{"compound": "tetragonal Ga6Sr", "space_group": "P4/mmm", "system": "neutral interstitial B, supercell of 28 atoms", "method": "DFT (PBEsol)", "density of states within about 0.4 eV of the Fermi level [states/eV per atom]": 0.321}
{"compound": "orthorhombic Al4Ni3Co", "space_group": "Pmmm", "method": "DFT (PBEsol)", "density of states within about 0.4 eV of the Fermi level [states/eV per atom]": 0.510}
{"compound": "monoclinic Ti3NbO8", "space_group": "C2/m", "system": "Hf substituting for Ti (site 1 of 2), 1 of 12 replaced", "method": "TASK", "density of states within about 0.4 eV of the Fermi level [states/eV per atom]": 0.486}
{"compound": "hexagonal Pd12Ca", "space_group": "P6/mmm", "system": "Cd substituting for Pd (15-fold site), 8.33% Cd-doped", "method": "HSEsol", "remark": "doubtful", "density of states within about 0.4 eV of the Fermi level [states/eV per atom]": 0.714}
{"compound": "Ba2AuIn4Ge3", "space_group": "P-4m2", "system": "Hg substituting for In (site 3 of 3), 12.5% Hg", "method": "DFT (PBEsol)", "density of states within about 0.4 eV of the Fermi level [states/eV per atom]": 0.399}
{"compound": "rhombohedral Zn2IrMgO6", "space_group": "R3", "system": "neutral Ir monovacancy, supercell of 40 atoms", "method": "DFT (PBEsol)", "density of states within about 0.4 eV of the Fermi level [states/eV per atom]": 0.491}
{"compound": "Fe6Co", "space_group": "R-3m", "system": "neutral C interstitial, 28-atom cell", "method": "GAM", "density of states within about 0.4 eV of the Fermi level [states/eV per atom]": 0.539, "spin polarisation near the Fermi level [%]": -44.03, "net spin moment of the cell [μB]": 68.5, "largest spin moment on one atom [μB]": 2.742}
{"compound": "orthorhombic NbTa15", "space_group": "Cmmm", "system": "Ti substituting for Ta (site 2 of 7), 1 of 45 replaced", "method": "r2SCAN meta-GGA", "density of states within about 0.4 eV of the Fermi level [states/eV per atom]": 1.311}
{"compound": "La2PTe", "space_group": "R-3m", "system": "Se substituting for Te, 1 in 7", "method": "DFT-LDA", "density of states within about 0.4 eV of the Fermi level [states/eV per atom]": 0.384}
{"compound": "triclinic Al7Ag4Ca3", "space_group": "P-1", "system": "neutral interstitial O, supercell of 28 atoms", "method": "DFT (PBEsol)", "density of states within about 0.4 eV of the Fermi level [states/eV per atom]": 0.380}
{"compound": "beta-WP2", "method": "BEEF-vdW", "density of states within about 0.4 eV of the Fermi level [states/eV per atom]": 0.189}
{"compound": "tetragonal Mg2Ge", "space_group": "P4/nmm", "system": "Al substituting for Mg (12-fold site), 1 of 16 replaced", "method": "DFT (PBEsol)", "density of states within about 0.4 eV of the Fermi level [states/eV per atom]": 0.271}
{"compound": "tetragonal Hf3Ti4C3N4", "space_group": "I4mm", "method": "DFT (PBEsol)", "density of states within about 0.4 eV of the Fermi level [states/eV per atom]": 0.317}
{"compound": "tetragonal W7Ta", "space_group": "P-4m2", "method": "AM05", "density of states within about 0.4 eV of the Fermi level [states/eV per atom]": 0.510}
{"compound": "orthorhombic AgLa3N", "space_group": "Cmcm", "system": "neutral La monovacancy (14-fold site), supercell of 30 atoms", "method": "DFT (PBEsol)", "density of states within about 0.4 eV of the Fermi level [states/eV per atom]": 0.938}
{"compound": "Zr3CoPtNiAl3", "space_group": "P3", "method": "r²SCAN-L", "remark": "doubtful: the average over energy may be far from the value at the Fermi level itself, and can even change the other way", "density of states within about 0.4 eV of the Fermi level [states/eV per atom]": 0.474}
{"compound": "tetragonal CoErC", "space_group": "P4_2/mmc", "method": "DFT (PBEsol)", "density of states within about 0.4 eV of the Fermi level [states/eV per atom]": 2.041, "spin polarisation near the Fermi level [%]": -74.94, "largest spin moment on one atom [μB]": 2.670}
{"compound": "hexagonal Zr3C2Sn", "space_group": "P6_3/mmc", "method": "optB88-vdW", "density of states within about 0.4 eV of the Fermi level [states/eV per atom]": 0.275}
{"compound": "tetragonal AlMoW2", "space_group": "P4_2/mmc", "system": "Cd substituting for Al, 1 of 8 replaced", "method": "HISS", "density of states within about 0.4 eV of the Fermi level [states/eV per atom]": 0.295}
{"compound": "Mg4Ta3TiN8", "space_group": "R-3m", "system": "neutral Ta vacancy, 32-atom cell", "method": "SCAN+rVV10", "density of states within about 0.4 eV of the Fermi level [states/eV per atom]": 0.167}
{"compound": "tetragonal Ir4Y2GeSi3", "space_group": "P-4m2", "system": "neutral Si self-interstitial, supercell of 30 atoms", "method": "DFT-LDA", "density of states within about 0.4 eV of the Fermi level [states/eV per atom]": 0.406}
{"compound": "Y2Pt6P", "space_group": "C2/m", "system": "neutral Pt vacancy (next to 1 P), 36-atom cell", "method": "DFT (PBEsol)", "density of states within about 0.4 eV of the Fermi level [states/eV per atom]": 0.407}
{"compound": "L12 Rh3Zr", "system": "Na substituting for Zr, 1 of 8 replaced", "method": "r²SCAN+D3(BJ)+SOC", "density of states within about 0.4 eV of the Fermi level [states/eV per atom]": 0.861}
{"compound": "α-Pt2Si", "system": "Ca substituting for Pt, 1 of 16 replaced", "method": "r²SCAN+SOC", "density of states within about 0.4 eV of the Fermi level [states/eV per atom]": 0.401}